| Crystal | Symmetry | System | Theory | Lowest optical phonon at the zone centre (negative if imaginary) [cm⁻¹] |
|---|---|---|---|---|
| ScCoIr2B2 | Cccm | under biaxial strain of -1% in the (010) plane | PBEsol | -81.29 |